Calculated properties

crystal	space group	case	functional	remark	result
MoCl₄* + SiI₃* → MoCl₃* + SiClI₃* step on the (110) surface of Mo₃Si with Si termination	-	-	harmonic transition-state theory on optB88-vdW//rev-vdW-DF2	the same calculation in rev-vdW-DF2 missed its lab check on barriers	log10 of the forward rate constant in s⁻¹ (200 °C, per site at unit coverages) 1.5; log10 of the forward rate constant in s⁻¹ (300 °C, per site at unit coverages) 3.5; log10 of the forward rate constant in s⁻¹ (400 °C, per site at unit coverages) 4.9; log10 of the backward rate constant in s⁻¹ (300 °C, per site at unit coverages) 1.6
aluminum on the Ni sublattice at the Σ3 (111)[1-10] symmetric tilt grain boundary in NiAl with the CsCl structure	-	number of solute atoms per unit GB area = 1.76 nm⁻²	GGA-PBEsol	not checked against measurements	segregation energy from the same sort of site in bulk NiAl (negative if bound) (most stable site) -0.71 eV
alpha-Al2O3	R-3c	interstitial Ge, in the lowest form on its migration path	HSE	not checked against measurements	lowest principal value of the elastic dipole (positive if it expands the crystal) (charge 0) 46.2 eV; middle principal value of the elastic dipole (positive if it expands the crystal) (charge 0) 46.2 eV; highest principal value of the elastic dipole (positive if it expands the crystal) (charge 0) 54.5 eV
surface-bound SiC on aluminum-terminated RuAl(100)	-	-	rev-vdW-DF2	-	shortest bond from adsorbate C to surface Al 1.90 Å; shortest bond from adsorbate C to surface Ru 2.17 Å; shortest bond from adsorbate Si to surface Al 2.54 Å; shortest bond from adsorbate Si to surface Ru 2.73 Å; C-Si bond length within the adsorbate 1.86 Å
pair of neutral As and Pt atoms in vacuum	-	screened-to-unscreened ratio of the internuclear potential, for the lowest state found	scalar-relativistic r²SCAN	not checked against measurements; lacks spin-orbit coupling, which matters here	screening function (1.1 Å apart) 0.00373; screening function (1.2 Å apart) 0.00249; screening function (1.3 Å apart) 0.00162; screening function (1.4 Å apart) 0.00102; screening function (1.5 Å apart) 0.000591; screening function (1.6 Å apart) 0.000296
Sn substituting for Ga, with H added, near the a-Al₂O₃/a-InGa₃Zn₂O₈ interface	-	d_int = 6.3 Å (in a-InGa₃Zn₂O₈, from interface #1)	TASK	one site in one model; shallow levels aren't counted; includes a wider rearrangement of the stack; its depth differs with its charge	stable charge across the gap of amorphous InGa3Zn2O8 2 e
gas-phase dissociative electron attachment e⁻ + MoCl4(NEtMe) → MoCl4 + NEtMe⁻	-	-	r²SCAN-D4//ωB97X-D3(BJ)	not checked against measurements	thermochemical threshold energy at 0 K 1.28 eV
Cu_4/c-TaN(100) (clean surface, distorted cubic substrate)	-	unreacted with the surface	r²SCAN+rVV10	this method missed its lab check; the slab's magnetism may be an artefact; a soft, vacancy-free slab, unlike the real crystal	energy of the heaped or upright form less the flat-lying form 0.50 eV